Simulation summary

a-SiO2 (4.1 OH/nm²), Cl atom (in ClP; bonded to P) of the adsorbed product of the step O-H* + O-PCl2* → (O)2PCl* + HCl (earlier: PCl3 binds at O-H and loses Cl as HCl), surface coverage 0.69 nm⁻²; HSE06 ΔSCF on r2SCAN+rVV10 geometries (remark: not checked against measurements; one small patch, and a learned potential made the glass; the surface is metastable, as it has a lower form; the product may have lower forms); Cl 2p3/2 binding energy shift relative to Cl bonded to P in gas-phase PCl3 -1.02 eV
(2×1)-reconstructed Si(100) surface with each dimer atom capped by one Br, Cl atom (in CH3AlCl; bonded to Al) of reacted AlMe2Cl (split into CH3AlBrCl (with Br from the slab, with no bond to the surface) and CH3 (on Si)), surface coverage 0.85 nm⁻²; HSE06 ΔSCF on r2SCAN+rVV10 geometries (remark: not checked against measurements; other products may be lower); Cl 2p3/2 CLS relative to Cl bonded to Al in gas-phase dimethylaluminium chloride -1.33 eV
bare Ta(110), Cl atom (bonded to 3 Ta of the surface; one of 4 alike) of reacted MoCl5 (split into Mo (on Ta) and 5 × Cl (on Ta)), coverage 0.81 per nm²; r2SCAN ΔSCF on r2SCAN+rVV10 geometries (remark: not checked against measurements; other products may be lower); ΔBE(Cl 2p3/2) vs. Cl bonded to H in HCl(g) (adsorbate-free surface work function Φ added) -2.91 eV; Cl 2p3/2 BE shift, initial-state part (adsorbate-free surface WF added, reference: Cl bonded to H in gas-phase HCl) 1.33 eV; electronic relaxation part of the work-function-corrected chlorine 2p3/2 XPS shift vs. Cl attached to H in HCl vapour (Φ of the adsorbate-free surface added) -4.24 eV
amorphous HfO2 with 6.7 F atoms/nm², Cl atom (bonded to Ta, and to Hf of the surface; one of 2 alike) of intact adsorbed TaCl5, surface coverage 0.84 nm⁻²; PBEsol ΔSCF on r2SCAN+rVV10 geometries (remark: not checked against measurements; one small patch, and a learned potential made the glass; the surface is metastable, as it has a lower form); E_B(Cl 2p3/2) minus mean E_B of the 5 Cl bonded to Ta in gaseous TaCl5 -0.71 eV